vacancy-compensated Mg-doped Pca2₁ HfO<sub>2</sub>, Mg on 3.12% of cation sites and vacancies on 1.56% of O sites ((111) film at -3% biaxial strain, one quasi-random Hf31MgO63 cell, uniform polarization reversal with the polar and spacer layers swapping roles) was studied in PBEsol (remark: the same calculation in r2SCAN+rVV10 missed its lab check; real films switch at far lower fields), where its intrinsic coercive field from the maximum slope of the switching path, forward equals 17.0 MV/cm and its E<sub>c</sub>,int from the path's maximum slope, backward direction equals 9.0 MV/cm.
Within r2SCAN+rVV10, vacancy-compensated Ba-doped Pca2₁ ZrO<sub>2</sub>, Ba on 3.12% of cation sites and vacancies on 1.56% of O sites ((001) film at 0% biaxial strain, one quasi-random Zr31BaO63 cell, uniform polarization reversal with oxygen crossing the cation planes, through Pbcm) (remark: this method missed its lab check; real films switch at far lower fields) is found to have an intrinsic coercive field from the maximum slope of the switching path, forward of 15.0 MV/cm and an E<sub>c</sub>,int from the path's maximum slope, backward direction of 14.3 MV/cm.
Within PBEsol, wurtzite AlN with Zn on 18.8% of the cation sites and compensating vacancies on 6.25% of the N sites (stress-free, one quasi-random Al39Zn9N45 cell, uniform polarization reversal through the layered hexagonal structure) (remark: the same calculation in r2SCAN+rVV10 missed its lab check; real films switch at far lower fields) is found to have an intrinsic coercive field from the maximum slope of the switching path, forward of 24.5 MV/cm and an E<sub>c</sub>,int from the path's maximum slope, backward direction of 22.9 MV/cm.
Pca2₁ ZrO<sub>2</sub> ((001) film at 0% biaxial strain, uniform polarization reversal with oxygen crossing the cation planes, through Pbcm) was studied in LDA (remark: the same calculation in r2SCAN+rVV10 missed its lab check; real films switch at far lower fields), where its intrinsic coercive field from the maximum slope of the switching path, forward equals 14.6 MV/cm and its E<sub>c</sub>,int from the path's maximum slope, backward direction equals 14.6 MV/cm.
Within r²SCAN, wurtzite GaN alloyed with Lu at 16.7% of the cation sites ((0001) film at -2% biaxial strain, one quasi-random Ga40Lu8N48 cell, uniform polarization reversal through the layered hexagonal structure) (remark: the same calculation in r2SCAN+rVV10 missed its lab check; real films switch at far lower fields) is found to have an intrinsic coercive field from the maximum slope of the switching path, forward of 47.3 MV/cm and an E<sub>c</sub>,int from the path's maximum slope, backward direction of 46.0 MV/cm.
Within PBEsol, wurtzite Al<sub>0.75</sub>Sc<sub>0.25</sub>N alloyed with In at 4.17% of the cation sites (stress-free, one quasi-random Al34Sc12In2N48 cell, uniform polarization reversal through the layered hexagonal structure) (remark: the same calculation in r2SCAN+rVV10 missed its lab check; real films switch at far lower fields) is found to have an intrinsic coercive field from the maximum slope of the switching path, forward of 15.7 MV/cm and an E<sub>c</sub>,int from the path's maximum slope, backward direction of 14.9 MV/cm.
Within PBEsol, orthorhombic Pca2₁ ZrO<sub>2</sub> with Si on 6.25% of cation sites, the dopants ordered in consecutive neighbouring cation planes perpendicular to the polar phase's b axis (stress-free, Zr30Si2O64 cell, uniform polarization reversal with oxygen crossing the cation planes, through Pbcm) (remark: the same calculation in r2SCAN+rVV10 missed its lab check; real films switch at far lower fields) is found to have an intrinsic coercive field from the maximum slope of the switching path, forward of 21.4 MV/cm and an E<sub>c</sub>,int from the path's maximum slope, backward direction of 21.5 MV/cm.
Within LDA, Ti-doped polar orthorhombic ZrO<sub>2</sub> (Pca2₁) with Ti on 6.25% of cation sites ((001) film at -2% biaxial strain, one quasi-random Zr30Ti2O64 cell, uniform polarization reversal with the polar and spacer layers swapping roles) (remark: the same calculation in r2SCAN+rVV10 missed its lab check; real films switch at far lower fields) is found to have an intrinsic coercive field from the maximum slope of the switching path, forward of 11.1 MV/cm and an E<sub>c</sub>,int from the path's maximum slope, backward direction of 11.1 MV/cm.
Si-doped polar orthorhombic HfO<sub>2</sub> (Pca2₁) with Si on 6.25% of cation sites ((111) film at +1% biaxial strain, one quasi-random Hf30Si2O64 cell, uniform polarization reversal with the polar and spacer layers swapping roles) was studied in r²SCAN (remark: the same calculation in r2SCAN+rVV10 missed its lab check; real films switch at far lower fields), where its intrinsic coercive field from the maximum slope of the switching path, forward equals 4.3 MV/cm and its E<sub>c</sub>,int from the path's maximum slope, backward direction equals 4.3 MV/cm.
vacancy-compensated La-doped Pca2₁ Hf<sub>0.5</sub>Zr<sub>0.5</sub>O<sub>2</sub>, La on 6.25% of cation sites and vacancies on 1.56% of O sites ((111) film at +2% biaxial strain, one quasi-random Hf15Zr15La2O63 cell, uniform polarization reversal with oxygen crossing the cation planes, through Pbcm) was studied in r2SCAN+rVV10 (remark: this method missed its lab check; real films switch at far lower fields), where its intrinsic coercive field from the maximum slope of the switching path, forward equals 17.8 MV/cm and its E<sub>c</sub>,int from the path's maximum slope, backward direction equals 16.1 MV/cm.
Within PBEsol, vacancy-compensated Dy-doped Pca2₁ ZrO<sub>2</sub>, Dy on 6.25% of cation sites and vacancies on 1.56% of O sites (stress-free, one quasi-random Zr30Dy2O63 cell, uniform polarization reversal with the polar and spacer layers swapping roles) (remark: the same calculation in r2SCAN+rVV10 missed its lab check; real films switch at far lower fields) is found to have an intrinsic coercive field from the maximum slope of the switching path, forward of 7.8 MV/cm and an E<sub>c</sub>,int from the path's maximum slope, backward direction of 5.6 MV/cm.
Pca2_1 ZrO<sub>2</sub>:Sc with 6.25% Sc on the cation sublattice and 1.56% compensating plus 1.56% uncompensated V_O on the O sublattice (stress-free, one quasi-random Zr30Sc2O62 cell, uniform polarization reversal with oxygen crossing the cation planes, through Pbcm) was studied in r2SCAN+rVV10 (remark: this method missed its lab check; real films switch at far lower fields), where its intrinsic coercive field from the maximum slope of the switching path, forward equals 13.9 MV/cm and its E<sub>c</sub>,int from the path's maximum slope, backward direction equals 13.4 MV/cm.
Within PBEsol, polar o-ZrO<sub>2</sub> co-doped on the cation sublattice with Lu (3.12%) and Ta (3.12%) (stress-free, one quasi-random Zr30LuTaO64 cell, uniform polarization reversal with oxygen crossing the cation planes, through Pbcm) (remark: the same calculation in r2SCAN+rVV10 missed its lab check; real films switch at far lower fields) is found to have an intrinsic coercive field from the maximum slope of the switching path, forward of 14.7 MV/cm and an E<sub>c</sub>,int from the path's maximum slope, backward direction of 14.9 MV/cm.
Within LDA, wurtzite GaN alloyed with Dy at 16.7% of the cation sites (stress-free, one quasi-random Ga40Dy8N48 cell, uniform polarization reversal through the layered hexagonal structure) (remark: the same calculation in r2SCAN+rVV10 missed its lab check; real films switch at far lower fields) is found to have an intrinsic coercive field from the maximum slope of the switching path, forward of 30.8 MV/cm and an E<sub>c</sub>,int from the path's maximum slope, backward direction of 30.7 MV/cm.
Mg-doped wurtzite ZnO (25% of cations replaced), dopants in full columns along [0001] (stress-free, Zn36Mg12O48 cell, uniform polarization reversal through the layered hexagonal structure) was studied in r²SCAN (remark: the same calculation in r2SCAN+rVV10 missed its lab check; real films switch at far lower fields), where its intrinsic coercive field from the maximum slope of the switching path, forward equals 15.8 MV/cm and its E<sub>c</sub>,int from the path's maximum slope, backward direction equals 15.8 MV/cm.
Within LDA, polar orthorhombic (Pca21) HfO2 ((111) film at 0% biaxial strain, uniform polarization reversal through the tetragonal structure) (remark: the same calculation in r2SCAN+rVV10 missed its lab check; real films switch at far lower fields) is found to have an intrinsic coercive field from the maximum slope of the switching path, forward of 19.6 MV/cm and an E<sub>c</sub>,int from the path's maximum slope, backward direction of 19.7 MV/cm.
Nb-doped polar orthorhombic (Pca2_1) ZrO<sub>2</sub> with Nb on 12.5% of the cation sites and compensating vacancies on 3.12% of the cation sites (stress-free, one quasi-random Zr27Nb4O64 cell, uniform polarization reversal through the tetragonal structure) was studied in PBEsol (remark: the same calculation in r2SCAN+rVV10 missed its lab check; the tetragonal structure is distorted; real films switch at far lower fields), where its intrinsic coercive field from the maximum slope of the switching path, forward equals 9.2 MV/cm and its E<sub>c</sub>,int from the path's maximum slope, backward direction equals 10.3 MV/cm.
Within PBEsol, Pca2_1 Hf<sub>0.5</sub>Zr<sub>0.5</sub>O<sub>2</sub>:Ca with 3.12% Ca on the cation sublattice and 1.56% compensating plus 1.56% uncompensated V_O on the O sublattice (stress-free, one quasi-random Zr16Hf15CaO62 cell, uniform polarization reversal with the polar and spacer layers swapping roles) (remark: the same calculation in r2SCAN+rVV10 missed its lab check; real films switch at far lower fields) is found to have an intrinsic coercive field from the maximum slope of the switching path, forward of 9.0 MV/cm and an E<sub>c</sub>,int from the path's maximum slope, backward direction of 8.0 MV/cm.
Within r2SCAN+rVV10, wurtzite Zn0.67Mg0.33O with Ga on 12.5% of the cation sites and compensating vacancies on 6.25% of the cation sites (stress-free, one quasi-random Zn23Mg16Ga6O48 cell, uniform polarization reversal through the layered hexagonal structure) (remark: this method missed its lab check; real films switch at far lower fields) is found to have an intrinsic coercive field from the maximum slope of the switching path, forward of 6.4 MV/cm and an E<sub>c</sub>,int from the path's maximum slope, backward direction of 4.6 MV/cm.
vacancy-compensated Mg-doped Pca2₁ Hf<sub>0.5</sub>Zr<sub>0.5</sub>O<sub>2</sub>, Mg on 3.12% of cation sites and vacancies on 1.56% of O sites ((001) film at -1% biaxial strain, one quasi-random Zr16Hf15MgO63 cell, uniform polarization reversal through the tetragonal structure) was studied in LDA (remark: the same calculation in r2SCAN+rVV10 missed its lab check; real films switch at far lower fields), where its intrinsic coercive field from the maximum slope of the switching path, forward equals 10.5 MV/cm and its E<sub>c</sub>,int from the path's maximum slope, backward direction equals 9.7 MV/cm.
Within r²SCAN, polar orthorhombic (Pca21) Hf0.25Zr0.75O2 with uncompensated vacancies on 1.56% of the O sites (stress-free, one quasi-random Zr24Hf8O63 cell, uniform polarization reversal through the tetragonal structure) (remark: the same calculation in r2SCAN+rVV10 missed its lab check; real films switch at far lower fields) is found to have an intrinsic coercive field from the maximum slope of the switching path, forward of 12.1 MV/cm and an E<sub>c</sub>,int from the path's maximum slope, backward direction of 12.2 MV/cm.
Within r2SCAN+rVV10, wurtzite AlN alloyed with Sc at 33.3% of the cation sites ((0001) film at -3% biaxial strain, one quasi-random Al32Sc16N48 cell, uniform polarization reversal through the layered hexagonal structure) (remark: this method missed its lab check; real films switch at far lower fields) is found to have an intrinsic coercive field from the maximum slope of the switching path, forward of 36.2 MV/cm and an E<sub>c</sub>,int from the path's maximum slope, backward direction of 36.2 MV/cm.
Within PBEsol, vacancy-compensated Pb-doped Pca2₁ ZrO<sub>2</sub>, Pb on 3.12% of cation sites and vacancies on 1.56% of O sites (stress-free, one quasi-random Zr31PbO63 cell, uniform polarization reversal through the tetragonal structure) (remark: the same calculation in r2SCAN+rVV10 missed its lab check; real films switch at far lower fields) is found to have an intrinsic coercive field from the maximum slope of the switching path, forward of 9.1 MV/cm and an E<sub>c</sub>,int from the path's maximum slope, backward direction of 3.6 MV/cm.
Within LDA, vacancy-compensated Ca-doped Pca2₁ HfO<sub>2</sub>, Ca on 3.12% of cation sites and vacancies on 1.56% of O sites ((111) film at -1% biaxial strain, one quasi-random Hf31CaO63 cell, uniform polarization reversal with oxygen crossing the cation planes, through Pbcm) (remark: the same calculation in r2SCAN+rVV10 missed its lab check; real films switch at far lower fields) is found to have an intrinsic coercive field from the maximum slope of the switching path, forward of 21.5 MV/cm and an E<sub>c</sub>,int from the path's maximum slope, backward direction of 19.9 MV/cm.